formula; symmetry; functional; result
cubic La4STe3; Pm-3m, No. 221; r2SCAN+rVV10; "hyperbolic bandwidth 0.00 eV; chroma C* 29; L* colour parameter 56; color coordinate a* 0.00; b* component in CIE L*a*b* color space 29; minimum plasma energy over polarizations 4.85 eV"
rhombohedral CN3Ti4; R-3m, No. 166; r²SCAN; "hyperbolic bandwidth 0.00 eV; chroma C* 13; L* colour parameter 61; color coordinate a* 13; b* component in CIE L*a*b* color space 3; minimum plasma energy over polarizations 5.56 eV"
Zr5Bi; Cmmm; r²SCAN; "hyperbolic bandwidth 0.00 eV; chroma C* 3; L* colour parameter 78; color coordinate a* -2; b* component in CIE L*a*b* color space -2; minimum plasma energy over polarizations 2.69 eV"
orthorhombic HfRh2Si; Cmcm, No. 63; r²SCAN; "hyperbolic bandwidth 0.00 eV; chroma C* 4; L* colour parameter 77; color coordinate a* 3; b* component in CIE L*a*b* color space 3; minimum plasma energy over polarizations 3.08 eV"
trigonal Al4CN3Ti8; P-3m1, No. 164; r2SCAN+rVV10; "hyperbolic bandwidth 0.00 eV; chroma C* 5; L* colour parameter 74; color coordinate a* -3; b* component in CIE L*a*b* color space -4; minimum plasma energy over polarizations 2.22 eV"
trigonal Mo4Nb3Ti2; P-3m1, No. 164; r²SCAN; "hyperbolic bandwidth 0.00 eV; chroma C* 1; L* colour parameter 81; color coordinate a* 1; b* component in CIE L*a*b* color space 1; minimum plasma energy over polarizations 4.96 eV"
TiW3; Immm; r²SCAN; "hyperbolic bandwidth 0.00 eV; chroma C* 3; L* colour parameter 80; color coordinate a* 1; b* component in CIE L*a*b* color space 3; minimum plasma energy over polarizations 4.89 eV"
trigonal Bi2In2S5; P-3m1, No. 164; r2SCAN+rVV10; "hyperbolic bandwidth 0.00 eV; chroma C* 3; L* colour parameter 70; color coordinate a* 2; b* component in CIE L*a*b* color space 3; solar absorptivity of a planar surface 59 %"
hexagonal NTi2Zr; P63/mmc, No. 194; r²SCAN; "hyperbolic bandwidth 0.00 eV; chroma C* 3; L* colour parameter 80; color coordinate a* -3; b* component in CIE L*a*b* color space 0.0; minimum plasma energy over polarizations 2.21 eV"
orthorhombic Co3Ga9Sm2; Cmcm, No. 63; r²SCAN; "hyperbolic bandwidth 0.00 eV; chroma C* 2; L* colour parameter 78; color coordinate a* 2; b* component in CIE L*a*b* color space -1.4; minimum plasma energy over polarizations 2.30 eV"
orthorhombic HfPd; Cmcm, No. 63; r²SCAN; "hyperbolic bandwidth 0.00 eV; chroma C* 8; L* colour parameter 78; color coordinate a* -1; b* component in CIE L*a*b* color space 8; minimum plasma energy over polarizations 3.45 eV"
hexagonal Sb3Y5; P63/mcm, No. 193; r²SCAN; "hyperbolic bandwidth 0.00 eV; chroma C* 4; L* colour parameter 67; color coordinate a* 4; b* component in CIE L*a*b* color space 0.0; minimum plasma energy over polarizations 2.10 eV"
hexagonal Ge4PrRh6; P-6m2, No. 187; r²SCAN; "hyperbolic bandwidth 0.00 eV; chroma C* 2; L* colour parameter 77; color coordinate a* 2; b* component in CIE L*a*b* color space 0.0; minimum plasma energy over polarizations 2.90 eV"
tetragonal CoFe3; P4/mmm, No. 123; r²SCAN; "hyperbolic bandwidth 0.00 eV; chroma C* 1; L* colour parameter 77; color coordinate a* 1; b* component in CIE L*a*b* color space 0.0; minimum plasma energy over polarizations 6.20 eV"
tetragonal CuHf; P4/nmm, No. 129; r²SCAN; "hyperbolic bandwidth 0.00 eV; chroma C* 5; L* colour parameter 78; color coordinate a* 0.00; b* component in CIE L*a*b* color space -5; minimum plasma energy over polarizations 3.87 eV"
tetragonal LiMgZr; P4/nmm, No. 129; r²SCAN; "hyperbolic bandwidth 0.00 eV; chroma C* 8; L* colour parameter 83.2; color coordinate a* 1; b* component in CIE L*a*b* color space 8; minimum plasma energy over polarizations 2.73 eV"
tetragonal Dy2Ni2Sn; P4/mbm, No. 127; r²SCAN; "hyperbolic bandwidth 0.00 eV; chroma C* 3; L* colour parameter 78; color coordinate a* 3; b* component in CIE L*a*b* color space 1; minimum plasma energy over polarizations 3.33 eV"
AgSn2As3; Cc; r2SCAN+rVV10; "hyperbolic bandwidth 0.00 eV; chroma C* 5; L* colour parameter 67; color coordinate a* 2; b* component in CIE L*a*b* color space -4; solar absorptivity of a planar surface 58 %"
hexagonal B4YZr; P6/mmm, No. 191; r²SCAN; "hyperbolic bandwidth 0.00 eV; chroma C* 5; L* colour parameter 71; color coordinate a* -4; b* component in CIE L*a*b* color space -2.4; minimum plasma energy over polarizations 4.82 eV"
cubic Cr2NiTe4; Fd-3m, No. 227; r²SCAN; "hyperbolic bandwidth 0.00 eV; chroma C* 10; L* colour parameter 65; color coordinate a* 0.00; b* component in CIE L*a*b* color space -10; minimum plasma energy over polarizations 2.75 eV"
monoclinic Hf3NZr; Cm, No. 8; r2SCAN+rVV10; "hyperbolic bandwidth 0.00 eV; chroma C* 1; L* colour parameter 78; color coordinate a* -1; b* component in CIE L*a*b* color space 1; minimum plasma energy over polarizations 1.04 eV"
W6Fe6C; Fd-3m; r²SCAN; "hyperbolic bandwidth 0.00 eV; chroma C* 4; L* colour parameter 80.9; color coordinate a* 0.00; b* component in CIE L*a*b* color space 4; intermediate-to-maximum principal plasma frequency ratio 1"
tetragonal HfN2Nb; P4/mmm, No. 123; r²SCAN; "hyperbolic bandwidth 0.00 eV; chroma C* 10; L* colour parameter 93; color coordinate a* -1; b* component in CIE L*a*b* color space 10; minimum plasma energy over polarizations 8.73 eV"
tetragonal Al4CoGe2Nd2; I4/mmm, No. 139; r²SCAN; "hyperbolic bandwidth 0.16 eV; chroma C* 3; L* colour parameter 72; color coordinate a* 3; b* component in CIE L*a*b* color space 0.0; minimum plasma energy over polarizations 1.44 eV"
orthorhombic AlMnTh; Imma, No. 74; r²SCAN; "hyperbolic bandwidth 0.00 eV; chroma C* 1; L* colour parameter 83.3; color coordinate a* 0.00; b* component in CIE L*a*b* color space -1; minimum plasma energy over polarizations 3.25 eV"
tetragonal H4TaV4; I4/m, No. 87; r2SCAN+rVV10; "hyperbolic bandwidth 0.00 eV; chroma C* 1; L* colour parameter 79; color coordinate a* 1; b* component in CIE L*a*b* color space 1; minimum plasma energy over polarizations 3.92 eV"
cubic Ni6SnZn; Fm-3m, No. 225; r²SCAN; "hyperbolic bandwidth 0.00 eV; chroma C* 11; L* colour parameter 85; color coordinate a* -3; b* component in CIE L*a*b* color space 10; minimum plasma energy over polarizations 3.74 eV"
PtInGe; P4/nmm; r²SCAN; "hyperbolic bandwidth 0.00 eV; chroma C* 10; L* colour parameter 82.5; color coordinate a* 3; b* component in CIE L*a*b* color space 9; minimum plasma energy over polarizations 5.53 eV"
trigonal Ag2La3Tl; P-3m1, No. 164; r²SCAN; "hyperbolic bandwidth 0.00 eV; chroma C* 9; L* colour parameter 80; color coordinate a* -7; b* component in CIE L*a*b* color space 7; minimum plasma energy over polarizations 2.59 eV"
Ag7Sn; P-6m2; r2SCAN+rVV10; "hyperbolic bandwidth 0.00 eV; chroma C* 2; L* colour parameter 90; color coordinate a* 1; b* component in CIE L*a*b* color space 2; minimum plasma energy over polarizations 5.57 eV"
Li5Ti8O16; P1; r²SCAN; "hyperbolic bandwidth 0.85 eV; chroma C* 36; L* colour parameter 67; color coordinate a* -21; b* component in CIE L*a*b* color space 29; minimum plasma energy over polarizations 0.51 eV"
orthorhombic NiSi2Sm3; Pnma, No. 62; r²SCAN; "hyperbolic bandwidth 0.00 eV; chroma C* 5; L* colour parameter 74; color coordinate a* 1; b* component in CIE L*a*b* color space 4; minimum plasma energy over polarizations 1.07 eV"